Simulation summary

Crystal, Symmetry, Theory, Largest long-lived d-shell local moment in the paramagnetic state [μ_B], Largest equal-time local magnetic moment of any d shell [μ_B]
MoSiGe, P3212, PBEsol+DMFT, 0.059, 1.700